DFT results

## CoCp(CO)2 adsorbed on amorphous Al2O3 with 7.2 F per nm², coverage 0.90 per nm², intact
r²SCAN+rVV10 results
remark: one small patch, and a learned potential made the glass; the surface is metastable, as it has a lower form; a bond of the surface opens
shortest bond from adsorbate O to surface Al: 1.99 Å
largest change in d(Co–C) from the free to the adsorbed molecule: -0.042 Å
maximum adsorption-induced C–C bond length change: -0.037 Å
largest change in d(C–O) from the free to the adsorbed molecule: 0.032 Å

## acac adsorbed on Al-terminated RuAl(100), acac: acetylacetonate
rev-vdW-DF2 results
shortest O–Al bond length between adsorbate and surface: 1.77 Å
shortest C–Al bond length between adsorbate and surface: 2.10 Å
d_max(C-C) within the adsorbate: 1.53 Å
longest intra-adsorbate C-O bond length: 1.43 Å

## CH₃CH(CH₃)OH on Al-terminated Al₃Ti(110)
rev-vdW-DF2 results
shortest O–Al bond length between adsorbate and surface: 2.00 Å
intra-adsorbate C–C bond length: 1.51 Å
d(C–O) in the adsorbate: 1.48 Å

## atomic O adsorbed on Al-terminated θ-CuAl2(001) precovered with 13.7 O per nm², 1.46 nm² cell
rev-vdW-DF2 results
remark: the surface itself rearranges; the layer rearranges into a higher form than its reference, and a lower one may exist; the layer has a lower arrangement that the search missed; may include a further rebuilding of the surface
shortest O–Al bond length between adsorbate and surface: 1.86 Å

## methanol adsorbed on clean NiAl(110), 1.08 intact molecules per nm²
vdW-DF2 results
shortest bond from adsorbate O to surface Al: 2.09 Å

## OH on clean Al(111), 0.91 intact molecules per nm²
rev-vdW-DF2 results
shortest bond from adsorbate O to surface Al: 2.06 Å

## CH₃O* on Al/Co-terminated CoAl(110)
rev-vdW-DF2 results
shortest O–Al bond length between adsorbate and surface: 1.85 Å
shortest O–Co bond length between adsorbate and surface: 2.04 Å
d(C–H) in the adsorbate: 1.10 Å
d(C–O) in the adsorbate: 1.44 Å

## Hacac adsorbed on Al/Sc-terminated Al3Sc(111), Hacac: acetylacetone (enol)
rev-vdW-DF2 results
shortest O–Al bond length between adsorbate and surface: 1.88 Å
shortest O–Sc bond length between adsorbate and surface: 2.17 Å
shortest C–Al bond length between adsorbate and surface: 2.14 Å
d_max(C-C) within the adsorbate: 1.52 Å
longest intra-adsorbate C-O bond length: 1.51 Å